Simulation summary

zircon-type hafnium orthosilicate, silicon-on-hafnium antisite (Si_Hf), charge +1, spin 1/2, about C1 symmetry, nucleus: Hf with 8 O at 2.06 to 2.52 Å, 2.15 Å from the atom with the most spin / HSE06 (remark: a lower, rearranged state exists; the isotropic part lacks core polarization) / isotropic ¹⁷⁷Hf hyperfine coupling a: -15.8 MHz / axial ¹⁷⁷Hf hyperfine coupling b (A∥ = a + 2b): 0.30 MHz
monoclinic (P21/c) HfO2 with Al on 6.25% of the cation sites and compensating vacancies on 1.56% of the O sites, clamped to the polar phase's (001) plane at -1% biaxial strain, in its own lowest orientation, one quasi-random Hf30Al2O63 cell / r2SCAN+rVV10 / mean Born effective charge of Al: 3.33 e / mean Born effective charge of Hf: 5.08 e / mean Born effective charge of O: -2.53 e
the gas-phase reaction Ge(NHtBu)4 → Ge(NH2)(NHtBu)3 + Me2C=CH2 / ωB97M-V//PBE0-D3(BJ) (remark: not checked against measurements) / activation enthalpy at 298 K (one step): 265.9 kJ/mol / Gibbs energy of activation at 298 K and 1 bar (one step): 268 kJ/mol / Gibbs energy of activation at 500 K and 1 bar (one step): 270 kJ/mol / Gibbs energy of activation at 700 K and 1 bar (one step): 272 kJ/mol
aqueous cleavage of the Si-N bond of SiCl(OH)2-NHSiH3 (a cluster model of nitride with leftover Cl) by HF2⁻, 3 further explicit waters, etchant at 1 mol/L / ωB97M-V/SMD//B3LYP-D4 (remark: this method missed its lab check) / electronic energy of the reactant complex relative to the separated reactants: -54.4 kJ/mol / electronic energy of the product complex relative to the separated reactants: -126.8 kJ/mol
cubic ZnO (110) slab model (rock salt, Fm-3m, 7 cation layers, no substrate), before adsorption / one-shot HSE06 on r2SCAN+rVV10 orbitals and geometries (remark: this method missed its lab check; it may have no barrier to the lower form; only metastable; the k-mesh can miss a band edge) / ionisation energy (from the bulk band edge, mean of both faces): 6.73 eV
hexagonal gallium(III) nitride, sulfur–vacancy defect pair (S_N–Va_N), charge 0, atom: Ga with 2 N at 1.96 to 1.97 Å, 1 S at 2.40 Å and 1 Ga at 2.47 Å, 1.7 Å from the defect / r²SCAN / Bader charge of Ga (ground state): 0.94 e / change in the Bader charge of Ga (from the perfect crystal): -0.67 e
4H-silicon carbide, substitutional tin on the carbon site (Sn_C), 4H, C h-site, charge state 0, defect density 1e20 cm-3, isotropic average / HSE06 (partly with r2SCAN force constants) + T-matrix and Boltzmann transport (remark: the same calculation in r2SCAN missed its lab check; from a small supercell, whose images affect the defect strongly) / reduction of the lattice thermal conductivity at 300 K: 68 % / added thermal resistivity at 300 K: 4.6 m K/kW
clean (0001) surface of ruthenium, reaction AlMe3 → C3H8Al* + H* (by C-H scission; AlMe3 = trimethylaluminium) at a full inhibitor layer of acetic acid (bound by AcOH → C2H3O2* + ½ H2; 7.6 per nm²), less one molecule per cell,, in-plane cell area 1.57 nm², pressure of the gas 10 Pa / transition-state theory on r2SCAN+rVV10 (remark: not checked against measurements; an unconfirmed saddle; assumes that the H is carried off; the inhibitors move aside, over an unknown barrier; with estimated vibrations) / log10 of the net rate per site in s⁻¹, ignoring competing reactions (150 °C): 4.3 / log10 of the net rate per site in s⁻¹, ignoring competing reactions (250 °C): 3.6 / log10 of the net rate per site in s⁻¹, ignoring competing reactions (350 °C): 2.9
the gas-phase ion-pair formation e⁻ + Mo(cod)(CO)2 → Mo(CO)2⁻ + cod⁺ + e⁻, cod: 1,5-cyclooctadiene / ωB97M-V//ωB97X-D3(BJ) (remark: not checked against measurements) / thermochemical threshold energy at 0 K: 10.30 eV
pseudomorphic platinum on gold (111) / GGA-PBEsol (remark: the same calculation in r2SCAN+rVV10 missed its lab check on wetting) / energy per atom to add monolayer 1 from the unstrained bulk metal (negative if it wets): 0.46 eV / energy per atom to add monolayer 2 from the unstrained bulk metal: 0.23 eV / energy per atom to add monolayer 3 from the unstrained bulk metal: 0.01 eV / change in surface energy from the first monolayer, against the bulk metal: 1.03 J/m² / energy per atom to bury the first monolayer under the substrate's top layer: -0.31 eV
low-density amorphous structure of InGaZnO4 at 5.24 grams per cubic centimetre, Ga atom (with a share of the trapped electrons; neighbours O at 1.86, 1.88 and 1.90 Å; nearest metal In at 2.64 Å; 2.19 Å from the defect) at an O vacancy holding one H (charge -1; as H on metal; the missing O was bonded to 2 Ga and 1 Zn; nearest metals Ga at 2.0 Å, Ga at 2.2 Å, In at 2.6 Å, Zn at 2.6 Å and Ga at 3.3 Å) / HSE06 on r2SCAN geometries (remark: such values missed their lab check; a learned potential made the glass; it may ionize in a larger cell; metals trap two of the electrons, and in HSE06 such forms are almost never as stable as charge +1) / quadrupole coupling C_Q of ⁷¹Ga: 22.9 MHz / field-gradient asymmetry η: 0.75
the gas-phase reaction Zr(NMe2)3(NEtMe) → Zr(NHMe)(NMe2)3 + C2H4 / transition-state theory on PBE0-D3(BJ) (remark: not checked against measurements) / log10 of the high-pressure rate constant in s⁻¹ (200 °C): -16.5 / log10 of the high-pressure rate constant in s⁻¹ (300 °C): -11.3 / log10 of the high-pressure rate constant in s⁻¹ (400 °C): -7.7
Si0.5Ge0.5(100)-(2×1), with one H on each dimer atom, etch step (*Ge)2(*SiH)GeH + F2(g) → (*Ge)(*SiH)GeHF + *GeF (F2 breaking the Ge-Ge back bond), 1.22 nm² cell / r2SCAN+rVV10 (remark: one random arrangement of the alloy) / zero-point correction to the reaction energy (from the separated reactants to the product): 0.04 eV
single Al interstitial in low-density amorphous SiO2, Fermi level in the centre of the gap / r²SCAN (remark: not checked against measurements; the glass is a bond-switching model; a higher charge may be more stable) / most stable charge state: 1 e
H-covered In0.5Ga0.5P(001)-2×2, band of the bend of PH bonded to Ga, In and P (the higher in wavenumber of 2 such; one mode per cell) at the reacting site before the step PH3(g) + H* → PH2* + H2(g) (at a surface P atom; with one H on each dimer), 1.3 nm² per periodic cell / GGA-PBEsol (remark: not checked against measurements) / infrared intensity (per cell, field normal to the surface): 0.1 km/mol
Ti(NEtMe)4 adsorbed on α-cristobalite SiO2(101) with 4.9 single silanols per nm², coverage 0.61 per nm², reacted: TiC12H33N4 (with H from the surface, on O) / r2SCAN+rVV10 (remark: this method missed its lab check; other products may be lower) / reactive adsorption energy from the gas (negative if exothermic): -1.99 eV
H-covered Si(111) with one adatom bound to each topmost Si, etch step (*Si)SiI3 + H2O(g) → *SiH + SiI3(OH)(g) (H2O breaking the last Si-Si back bond), A_cell = 1.15 nm² / HSE06-D3(BJ)//r2SCAN+rVV10 with a ωB97M-V cluster correction (remark: not checked against measurements) / adsorption energy before reaction (negative if bound): -0.19 eV / reaction energy (from the separated reactants to the separated products): -0.29 eV / reaction energy (from the separated reactants to the adsorbed products, before desorption): -0.83 eV / desorption energy of the gaseous product: 0.53 eV
one Li atom on free-standing pristine monolayer 1H-WSe2, at 4% biaxial tension, where it lands, in a periodic sheet of 81 atoms / HSE06+rVV10 on r2SCAN+rVV10 geometries (remark: the spin state depends on the k-mesh) / highest filled level relative to the vacuum (on the atom's side): -4.10 eV / lowest empty level relative to the vacuum (on the atom's side): -3.83 eV
a-InGaO (In:Ga = 2:1), Ga atom (bonded to 4 O; 3.44 Å from the defect) at an O vacancy holding one H (charge -1; as H on metal; the missing O was bonded to 2 In and 1 Ga; nearest metals In at 1.4 Å, In at 1.9 Å, Ga at 2.2 Å, In at 3.4 Å and In at 3.4 Å) / HSE06 on r2SCAN geometries (remark: such values missed their lab check; a learned potential made the glass; metals trap two of the electrons, and in HSE06 such forms are almost never as stable as charge +1) / quadrupole coupling C_Q of ⁷¹Ga: -14.6 MHz
H interstitial in amorphous In-Ga-Zn-O (In:Ga:Zn = 1:3:2), mean of 5 sites, hydroxyl O bonded to 1 Ga + 1 Zn, E_F = E_CBM, relative to ½H2 / HSE06 (remark: a learned potential made the glass; not checked against measurements) / formation energy (charge +1): -0.35 eV
the gas-phase ligand exchange MoF6 + BCl3 → MoClF5 + BCl2F / PBE0-D3(BJ)//ωB97X-D3(BJ) (remark: not checked against measurements) / reaction enthalpy at 298 K: -32.5 kJ/mol
a Ga dangling bond (backed by three N) with added F near the interface of Al2SiO5 on GaN(0001), 0.8 Å into the GaN from interface 1, the Ga face, (0001), of GaN against Al2SiO5 / HISS (remark: one site in one model; the site was built around H, so may be tight; a lower structure may be missing; the passivant also bonds to other atoms; not checked against measurements) / binding energy (positive if bound) relative to a free F atom (charge 0 before and after): 5.53 eV / binding energy (positive if bound) relative to a free F atom (Fermi level at the VBM of GaN): 2.12 eV / binding energy (positive if bound) relative to a free F atom (Fermi level at mid-gap of GaN): 4.15 eV / binding energy (positive if bound) relative to a free F atom (Fermi level at the CBM of GaN): 5.53 eV
B19 AuCd / TASK (remark: not checked against measurements) / Fermi surface area summed over both spins: 32.9 Å⁻² / mean Fermi velocity: 16.1 ×10⁵ m/s / density of states at the Fermi level: 0.243 states/(eV atom)
amorphous InGaZnO_x (In/Ga/Zn molar ratio 1/2/1), O atom (neighbours Ga at 1.85 Å (which has 4 O), Zn at 1.90 Å (4 O), Zn at 1.97 Å (5 O)), pristine structure from quench run 3, 1 eV line broadening, absolute energy scale set by the measured peak of ZnO / r2SCAN with half a core hole (remark: such values missed their lab check; a learned potential made the glass) / onset of the O K-edge absorption (where the cross-section reaches 0.25 Mb): 532.11 eV / centroid of the O K-edge absorption (over 528 to 548 eV): 538.88 eV / peak energy of the O K-edge absorption (1st of 2 peaks): 534.9 eV / peak energy of the O K-edge absorption (2nd of 2 peaks): 539.9 eV